Simulation summary

r2SCAN+rVV10 shifted to the HSE06 gap run on triclinic La₃AuS₆ in P1̄, No. 2 finished: RI at 589 nm (vibration direction 38° from a) = 2.60, RI at 589 nm (32° from the c axis) = 3.59, refractive index at 589 nm in a direction 21° from the b axis = 3.57
r2SCAN shifted to the HSE06 gap run on monoclinic Ag₂CuAlO₄ in P2/m, No. 10 finished: n(589 nm) nearly ⊥ ab = 3.31, refractive index n along [010] at λ = 589 nm = 3.82, RI at 589 nm (vibration direction 6° from a) = 4.41
r2SCAN+rVV10 shifted to the HSE06 gap run on Pb2CdI6 in P-31m finished: index of refraction at 589 nm for light polarized perpendicular to the c-axis = 2.59, index of refraction for c-polarized light (589 nm) = 2.50
r2SCAN+U+rVV10 shifted to the HSE06 gap run on trigonal Cs₂AgCrCl₆ in P3̄m1, No. 164 finished: index of refraction at 589 nm for light polarized perpendicular to the c-axis = 1.84, index of refraction for c-polarized light (589 nm) = 1.88
r2SCAN+U shifted to the HSE06 gap run on orthorhombic RaY₂NiO₅ in Immm, No. 71 finished: index of refraction for a-polarized light (589 nm) = 2.06, refractive index n along [010] at λ = 589 nm = 2.05, index of refraction for c-polarized light (589 nm) = 2.09
r2SCAN+U shifted to the HSE06 gap run on P2-NaCoO₂ in P6₃/mmc, No. 194 finished: index of refraction at 589 nm for light polarized perpendicular to the c-axis = 2.29, index of refraction for c-polarized light (589 nm) = 2.03
r2SCAN+rVV10 shifted to the HSE06 gap run on beta-Al₂Te₃ finished: RI at 589 nm (5° from the c axis) = 2.76, refractive index n along [010] at λ = 589 nm = 2.83, refractive index at 589 nm for light polarized almost perpendicular to the bc plane = 2.92
r2SCAN shifted to the HSE06 gap run on orthorhombic Ca₂BiTaO₆ in Cmc2₁, No. 36 finished: index of refraction for a-polarized light (589 nm) = 2.01, refractive index n along [010] at λ = 589 nm = 1.96, index of refraction for c-polarized light (589 nm) = 2.06